Computed values

r2SCAN run on Mg3ZrAu2 intermetallic in Pmc2_1, No. 26 finished: absorption cross section per particle volume (C_abs/V) for a small sphere immersed in water, 400 to 700 nm = 17 μm²/μm³, absorption cross section per particle volume (C_abs/V) for a small sphere immersed in water, 700 to 1350 nm = 4.2 μm²/μm³